Simulation summary

cubic TaTiSr2O6 [Fm-3m], Rb atom occupying a Sr lattice site, on 1 of 8 sublattice sites by r2SCAN+SOC (remark: doubtful) -> substitutional energy 1.56 eV
orthorhombic NbVO4 [Cmm2], (100)-oriented surface, 13.1 Å thick film by r²SCAN -> net magnetic moment μ 0.33 Bohr magnetons per atom
monoclinic Pt4SrAs6 [C2/c] by PBEsol -> calculated occupied-unoccupied gap 0.113 eV
tetragonal Pt2RuTa [P4/mmm], W atom occupying a Ta lattice site, on 1 of 8 sublattice sites by PBEsol -> D(E) averaged from about 0.4 eV below to about 0.4 eV above E_F 0.528 states/eV per atom
Ba3Mg2 [P4/mmm], (110) surface, 9.1 Å film by PBEsol -> D(E) averaged from about 0.2 eV below to about 0.2 eV above E_F 1.373 states/eV per atom
NiCaSi2, (11-20) surface slab, roughly 8 angstroms thick, using the ordered phase's crystallographic axes, outermost calcium atoms replaced by strontium by PBEsol -> calculated band gap 0.00 eV
triclinic CdZnAg4Si2S4Se4 [P1] by PBEsol -> cell volume per atom 22.4 Å³/atom
monoclinic NbTa4Hf3C8 [Cm], N atom occupying a C lattice site (site 2 of 8), on 1 of 24 sublattice sites by r²SCAN -> substitutional energy -1.46 eV
GaNbO4 [P2/c], (001) surface, 7.4 Å film by PBEsol -> CBM depth below vacuum 4.16 eV
hexagonal Al2RhZr6 [P-62m] by optB88-vdW -> D(E) averaged from about 0.4 eV below to about 0.4 eV above E_F 1.042 states/eV per atom
rhombohedral Al2Ag4Mg [R-3m], (0001)-oriented surface, 13.9 Å thick film by HSE06 -> calculated band gap 0.00 eV
zircon-type VLuO4 [I41/amd] by HSE06 -> calculated band gap 4.59 eV [measured: band gap = 3.8 eV (single crystal)]
tetragonal Cr4Mo [I4/m], (100)-oriented surface, 12.9 Å thick film by r²SCAN -> ⟨d_NN⟩ 2.423 Å, film thickness (nucleus to nucleus) 11.81 Å, shortest interatomic distance 2.287 Å
trigonal AlSiO3 [P-31m] by Hartree-Fock -> elastic constant C44 76.41 GPa, VRH Poisson's ratio 0.248, polycrystalline longitudinal elastic wave velocity v_l 10.26 km/s, polycrystalline shear wave velocity 5.940 km/s, elastic Debye temperature θ_D 892.9 K
tetragonal Zn2IrFe2RuTi2 [P-4m2] by r²SCAN (remark: doubtful) -> D(E) averaged from about 0.4 eV below to about 0.4 eV above E_F 0.784 states/eV per atom, spin polarization around the Fermi energy -60.34 %, largest local spin magnetic moment μ_spin 2.515 μ_B
monoclinic ordered Ge0.625Si0.375 [Pm] by r²SCAN -> a 6.487 Å, b-axis length 3.930 Å, c lattice constant 6.795 Å